Simulation summary

Q: What does PBEsol give for a neutral Zn-site vacancy (14-fold site) in Au-Ag-Zn compound Au$_{3}$AgZn$_{4}$ (R$\bar{3}$m) (vs. pure elements, 32 atoms/cell)?
A: The formation energy is 0.7 eV.

Task: estimate the HSE06 result for substitutional Pb on the Ge site in alpha-PbO2-type GeO$_{2}$ (1-in-8 replacement).
Answer: substitution energy 3.8 eV

Task: estimate the PBEsol result for the (100) surface of MgAg2Cu (I-4m2) (3.9 Å film).
Answer: surface energy 1.1 J/m2

Q: What does HSE06 give for the V-Mo compound VMo$_{3}$ (Fm$\bar{3}$m)?
A: The density of states within about 0.4 eV of the Fermi level is 0.413 states/eV per atom.

Task: estimate the HSE06+D3(BJ) result for a neutral As vacancy (3-fold site) in As3Se2 (R-3m) (35-atom cell, As-rich) (remark: doubtful: it includes the strain energy of another functional's geometry).
Answer: formation energy 0.5 eV

Task: estimate the r2SCAN result for substitutional S on the N site (site 1 of 3) in ZrTi$_{7}$N$_{8}$ (zirconium titanium nitride) (Cmmm) (1-in-16 replacement).
Answer: density of states within about 0.4 eV of the Fermi level 0.411 states/eV per atom

Task: estimate the HSE12s result for a (100) slab of Hf-In compound Hf$_{5}$In$_{2}$ (C2/m) (18.9 Å thick layer).
Answer: density of states within about 0.2 eV of the Fermi level 0.666 states/eV per atom

Task: estimate the r2SCAN+rVV10 result for a neutral He interstitial in TeBr4 (C2/c) (30-atom cell, Te-rich) (remark: doubtful: it includes the strain energy of another functional's geometry).
Answer: formation energy 0.2 eV

Q: What does r2SCAN+rVV10 give for substitutional Au on the Si site in Mg$_{2}$SiO$_{4}$ (P$\bar{3}$m1) (1-in-6 replacement)?
A: The net spin moment of the cell is 1 μB and the largest spin moment on one atom is 0.623 μB.

Q: What does SCAN+rVV10 give for Mg$_{3}$ZnO$_{4}$ (magnesium zinc oxide) (C2/m)?
A: The calculated widest gap near the Fermi level is 2.953 eV and the calculated gap between filled and empty levels is 2.953 eV.

Q: What does LDA give for substitutional Bi on the Se site (site 1 of 3) in a sheet of Hf$_{2}$PtS$_{3}$Se$_{3}$ (1-in-9 replacement) (remark: doubtful: it includes the strain energy of another functional's geometry)?
A: The substitution energy is 1.7 eV.

Task: estimate the r2SCAN+D3(BJ) result for Hf$_{6}$ZrTiN$_{2}$ (hafnium zirconium titanium nitride) (Fm$\bar{3}$m).
Answer: volume 18 Å³/atom